When an O atom (bonded to 1 In, 2 Ga and 1 Zn; 3.89 Å from the defect) at interstitial H (charge +1; as a hydroxyl; nearest metals Zn at 2.5 Å, Ga at 2.6 Å, In at 2.6 Å, Zn at 2.9 Å and In at 3.1 Å) in amorphous InGaZnO4 (cooled at 270 K/ps) is calculated with r2SCAN (remark: such values missed their lab check; a learned potential made the glass; the sign means little, as η is near 1), the nuclear quadrupole coupling constant C_Q of ¹⁷O is 2.22 MHz and the quadrupolar asymmetry is 0.90.